Ta4Au2CN (P-3m1) / r²SCAN / ⟨q_Bader⟩(Ta): 1.57 e / ⟨q_Bader⟩(Au): -1.13 e / ⟨q_Bader⟩(C): -2.08 e / ⟨q_Bader⟩(N): -1.92 e
palladium gold antimonide (Pd6Au2Sb) (C2/m) / r²SCAN / ⟨q_Bader⟩(Pd): -0.05 e / ⟨q_Bader⟩(Au): -0.22 e / ⟨q_Bader⟩(Sb): 0.73 e
Sr3SiO5 (P4/ncc) / r²SCAN / ⟨q_Bader⟩(Sr): 1.60 e / ⟨q_Bader⟩(Si): 3.29 e / ⟨q_Bader⟩(O): -1.62 e
Rb3NbBr6 (P21/c) / r2SCAN+rVV10 / ⟨q_Bader⟩(Rb): 0.85 e / ⟨q_Bader⟩(Nb): 1.72 e / ⟨q_Bader⟩(Br): -0.71 e
calcium nickel tin germanide (Ca2Ni4SnGe3) (P-4m2) / r²SCAN / ⟨q_Bader⟩(Ca): 1.40 e / ⟨q_Bader⟩(Ni): -0.45 e / ⟨q_Bader⟩(Sn): 0.12 e / ⟨q_Bader⟩(Ge): -0.38 e
molybdenum carbide (Mo2C) (P-3m1) / r²SCAN / ⟨q_Bader⟩(Mo): 0.75 e / ⟨q_Bader⟩(C): -1.50 e
CaRh2O6 (P-31m) / r²SCAN / ⟨q_Bader⟩(Ca): 1.67 e / ⟨q_Bader⟩(Rh): 1.83 e / ⟨q_Bader⟩(O): -0.89 e
ordered ScHf0.5Zr0.5 (R3m) / r²SCAN / ⟨q_Bader⟩(Sc): 1.02 e / ⟨q_Bader⟩(Hf): -1.11 e / ⟨q_Bader⟩(Zr): -0.93 e